1. quartz (SiO₂) [P3₂21, trigonal], defect pair of the fluorine interstitial and the hydrogen interstitial, charge state 0: r²SCAN (remark: such values missed their lab check) ΔE_B(O 1s) w.r.t. perfect bulk (initial-state approx., 1 atom, 3.5 Å from defect center) -0.16 eV, ΔE_B(O 1s) w.r.t. perfect bulk (initial-state approx., 1 atom, 3.8 Å from defect center) 0.43 eV, ΔE_B(O 1s) w.r.t. perfect bulk (initial-state approx., 1 atom, 4.2 Å from defect center) 0.10 eV, ΔE_B(O 1s) w.r.t. perfect bulk (initial-state approx., 1 atom, 4.3 Å from defect center) -0.31 eV, ΔE_B(O 1s) w.r.t. perfect bulk (initial-state approx., 1 atom, 4.5 Å from defect center) -0.25 eV, ΔE_B(O 1s) w.r.t. perfect bulk (initial-state approx., 1 atom, 4.6 Å from defect center) -0.14 eV
2. beta-Ga₂O₃, phosphorus-on-oxygen substitution, charge state +1, at the O site coordinated by 3 Ga at 1.84–1.94 Å: r²SCAN (remark: such values missed their lab check) ΔE_B(O 1s) w.r.t. perfect bulk (initial-state approx., 1 atom, 1.7 Å from defect center) 2.59 eV, ΔE_B(O 1s) w.r.t. perfect bulk (initial-state approx., 1 atom, 2.7 Å from defect center) 0.06 eV, ΔE_B(O 1s) w.r.t. perfect bulk (initial-state approx., 1 atom, 2.8 Å from defect center) 0.06 eV, initial-state O 1s core-level shift (CLS) in binding energy vs. pristine bulk, mean over 2 atoms 3.0 Å from the defect centre 0.36 eV, initial-state O 1s core-level binding energy shift relative to the pristine crystal, averaged over 2 atoms at 3.2 Å from the defect center (lower value of 2 inequivalent site types at that distance) 0.17 eV, initial-state O 1s core-level binding energy shift relative to the pristine crystal, averaged over 2 atoms at 3.2 Å from the defect center (higher value of 2 inequivalent site types at that distance) 0.47 eV
3. indium gallium zinc oxide InGaZnO₄ [P2/m, monoclinic], defect pair of antisite gallium on the zinc sublattice and an oxygen interstitial, -1 charge state, on the oxygen site having 2 bonds to gallium of 1.89–1.90 Å and 2 to zinc of 1.99–2.34 Å, gallium and zinc arranged in rows: r²SCAN (remark: such values missed their lab check) ΔE_B(O 1s) w.r.t. perfect bulk (initial-state approx., 1 atom, 3.0 Å from defect center) -0.48 eV, ΔE_B(O 1s) w.r.t. perfect bulk (initial-state approx., 1 atom, 3.2 Å from defect center) -0.26 eV, initial-state O 1s core-level shift (CLS) in binding energy vs. pristine bulk, mean over 2 atoms 3.6 Å from the defect centre -0.93 eV, ΔE_B(O 1s) w.r.t. perfect bulk (initial-state approx., 1 atom, 3.7 Å from defect center) -0.31 eV, ΔE_B(O 1s) w.r.t. perfect bulk (initial-state approx., 1 atom, 5.7 Å from defect center) -0.76 eV
4. monoclinic HfO₂ [P2₁/c, monoclinic], defect pair of the hydrogen interstitial and the nitrogen interstitial, charge state +2: r²SCAN (remark: such values missed their lab check) ΔE_B(O 1s) w.r.t. perfect bulk (initial-state approx., 1 atom, 1.6 Å from defect center) 3.12 eV, ΔE_B(O 1s) w.r.t. perfect bulk (initial-state approx., 1 atom, 1.7 Å from defect center) 3.09 eV, initial-state O 1s core-level binding-energy shift relative to the perfect crystal (single atom 2.2 Å from the defect center, lower value of the 2 inequivalent sites at that distance) 0.32 eV, O 1s BE shift vs. defect-free bulk in the initial-state approximation (single atom 2.2 Å from the defect centre, higher-valued of 2 environments at this distance) 0.46 eV, ΔE_B(O 1s) w.r.t. perfect bulk (initial-state approx., 1 atom, 2.5 Å from defect center) 0.52 eV, initial-state O 1s core-level binding-energy shift relative to the perfect crystal (single atom 2.9 Å from the defect center, lower value of the 2 inequivalent sites at that distance) 0.26 eV
5. baddeleyite (ZrO₂), oxygen vacancy, charge state 0, at the O site coordinated by 4 Zr at 2.15–2.27 Å: r²SCAN (remark: such values missed their lab check) initial-state O 1s core-level binding-energy shift relative to the perfect crystal (single atom 2.5 Å from the defect center, lower value of the 2 inequivalent sites at that distance) 0.08 eV, O 1s BE shift vs. defect-free bulk in the initial-state approximation (single atom 2.5 Å from the defect centre, higher-valued of 2 environments at this distance) 0.18 eV, initial-state O 1s core-level shift (CLS) in binding energy vs. pristine bulk, mean over 2 atoms 2.6 Å from the defect centre 0.10 eV, ΔE_B(O 1s) w.r.t. perfect bulk (initial-state approx., 1 atom, 2.7 Å from defect center) 0.05 eV, ΔE_B(O 1s) w.r.t. perfect bulk (initial-state approx., 1 atom, 2.9 Å from defect center) -0.01 eV, initial-state O 1s core-level shift (CLS) in binding energy vs. pristine bulk, mean over 2 atoms 3.0 Å from the defect centre 0.03 eV
6. zinc oxide ZnO, tantalum-on-zinc substitution, charge state +3: r²SCAN (remark: such values missed their lab check) initial-state O 1s core-level binding-energy shift relative to the perfect crystal (single atom 1.9 Å from the defect center, lower value of the 2 inequivalent sites at that distance) 2.12 eV, initial-state O 1s core-level binding energy shift relative to the pristine crystal, averaged over 3 atoms at 1.9 Å from the defect center (higher value of 2 inequivalent site types at that distance) 2.20 eV, ΔE_B(O 1s) w.r.t. perfect bulk (initial-state approx., 1 atom, 2.2 Å from defect center) 1.63 eV
7. α-Al2O3 [R-3c], interstitial Ta, charge +3: r²SCAN (remark: such values missed their lab check) initial-state O 1s core-level shift (CLS) in binding energy vs. pristine bulk, mean over 3 atoms 1.7 Å from the defect centre 1.86 eV, initial-state O 1s core-level shift (CLS) in binding energy vs. pristine bulk, mean over 3 atoms 2.5 Å from the defect centre 1.39 eV, initial-state O 1s core-level shift (CLS) in binding energy vs. pristine bulk, mean over 3 atoms 2.9 Å from the defect centre 1.92 eV
8. ordered Hf₀.₅Zr₀.₅O₂ [Pc, monoclinic], hafnium–oxygen divacancy, polar orthorhombic polymorph, (001) planes occupied alternately by hafnium and zirconium, defect of net charge -2 at the oxygen position 2.04 to 2.13 Å from 2 Hf and 2.17 Å from 1 Zr: r²SCAN (remark: such values missed their lab check) ΔE_B(O 1s) w.r.t. perfect bulk (initial-state approx., 1 atom, 3.8 Å from defect center) -0.25 eV
9. argutite (GeO₂), defect pair of a fluorine-on-oxygen substitution and a nitrogen-on-oxygen substitution, charge state 0: r²SCAN (remark: such values missed their lab check) ΔE_B(O 1s) w.r.t. perfect bulk (initial-state approx., 1 atom, 5.0 Å from defect center) 0.29 eV
10. bixbyite In₂O₃ [Ia3̄, cubic], antimony-on-indium substitution, charge q = +2, host site In (CN 6, d(In–O) = 2.18 Å): r²SCAN (remark: such values missed their lab check) initial-state O 1s core-level shift (CLS) in binding energy vs. pristine bulk, mean over 6 atoms 2.0 Å from the defect centre 1.35 eV
11. alpha-SnO, defect pair of a tin vacancy and the hydrogen interstitial, charge state -1: r²SCAN (remark: such values missed their lab check) ΔE_B(O 1s) w.r.t. perfect bulk (initial-state approx., 1 atom, 1.5 Å from defect center) 0.47 eV, ΔE_B(O 1s) w.r.t. perfect bulk (initial-state approx., 1 atom, 2.3 Å from defect center) -0.69 eV, ΔE_B(O 1s) w.r.t. perfect bulk (initial-state approx., 1 atom, 2.4 Å from defect center) -0.65 eV, ΔE_B(O 1s) w.r.t. perfect bulk (initial-state approx., 1 atom, 2.7 Å from defect center) -0.75 eV, initial-state O 1s core-level shift (CLS) in binding energy vs. pristine bulk, mean over 2 atoms 3.8 Å from the defect centre -0.20 eV, ΔE_B(O 1s) w.r.t. perfect bulk (initial-state approx., 1 atom, 4.8 Å from defect center) -0.35 eV
12. magnesium oxide MgO, germanium-on-magnesium substitution, charge state 0: r²SCAN (remark: such values missed their lab check) initial-state O 1s core-level shift (CLS) in binding energy vs. pristine bulk, mean over 6 atoms 2.2 Å from the defect centre 0.12 eV
13. cassiterite (SnO₂), nitrogen-on-oxygen substitution, charge state -1: r²SCAN (remark: such values missed their lab check) ΔE_B(O 1s) w.r.t. perfect bulk (initial-state approx., 1 atom, 2.7 Å from defect center) -0.73 eV, initial-state O 1s core-level shift (CLS) in binding energy vs. pristine bulk, mean over 8 atoms 3.0 Å from the defect centre -0.47 eV, initial-state O 1s core-level shift (CLS) in binding energy vs. pristine bulk, mean over 2 atoms 3.2 Å from the defect centre -0.41 eV, ΔE_B(O 1s) w.r.t. perfect bulk (initial-state approx., 1 atom, 3.4 Å from defect center) -0.27 eV
14. anatase TiO2 [I41/amd], Mg on Ti's site, charge 0: r²SCAN (remark: such values missed their lab check; metastable, as the same atoms form a lower defect) ΔE_B(O 1s) w.r.t. perfect bulk (initial-state approx., 1 atom, 3.9 Å from defect center) 2.08 eV
15. C-type Sc₂O₃, oxygen vacancy, charge state 0: r²SCAN (remark: such values missed their lab check) initial-state O 1s core-level shift (CLS) in binding energy vs. pristine bulk, mean over 4 atoms 2.7 Å from the defect centre 0.06 eV, ΔE_B(O 1s) w.r.t. perfect bulk (initial-state approx., 1 atom, 2.8 Å from defect center) 0.05 eV, initial-state O 1s core-level shift (CLS) in binding energy vs. pristine bulk, mean over 4 atoms 3.2 Å from the defect centre 0.00 eV, ΔE_B(O 1s) w.r.t. perfect bulk (initial-state approx., 1 atom, 3.4 Å from defect center) -0.02 eV, ΔE_B(O 1s) w.r.t. perfect bulk (initial-state approx., 1 atom, 3.5 Å from defect center) -0.01 eV, ΔE_B(O 1s) w.r.t. perfect bulk (initial-state approx., 1 atom, 3.6 Å from defect center) -0.01 eV